trigonal Ag2CuIn in P3m1 was studied in PBE, where its near-Fermi-level density of states (DOS, window half-width ≈ 0.2 eV) equals 0.268 states/eV per atom and its average Fermi velocity equals 10.39 10⁵ m/s.
Within r²SCAN, rhombohedral As2Cu4Sr in R-3m (-3% biaxial strain in the (0001) plane) is found to have a near-Fermi-level density of states (DOS, window half-width ≈ 0.2 eV) of 0.262 states/eV per atom and a direction-averaged in-plane stress σip (positive for tension) of -6.951 GPa.
Within PBE, monoclinic CHf5N4 in C2/m (-0.5% uniaxial strain along [010]) is found to have a near-Fermi-level density of states (DOS, window half-width ≈ 0.2 eV) of 0.279 states/eV per atom, a strain energy Es of 0.377 meV atom⁻¹ and a σ_uniaxial (tensile > 0) of -1.980 GPa.
Within rSCAN, tetragonal Cl3PY2 in P4/mmm (+1.5% biaxial strain in the (100) plane) (remark: doubtful) is found to have a near-Fermi-level density of states (DOS, window half-width ≈ 0.2 eV) of 0.172 states/eV per atom.